When copper(II) selenide (Cmcm) (gap: HSE06, wavelength: 450, period: 100, width: 30, height: 150) is calculated with Meep, on r²SCAN, the wire-grid extinction ratio (ER) at λ = 450 nm is 8.5 dB and the WGP transmittance at 450 nm is 71 %. When Sr3Ni2O5 (strontium nickel oxide) (Immm) (gap: HSE06, wavelength: 450, period: 181, width: 54, height: 272) is calculated with Meep, on r²SCAN, the wire-grid extinction ratio (ER) at λ = 450 nm is 7.9 dB and the WGP transmittance at 450 nm is 70 %.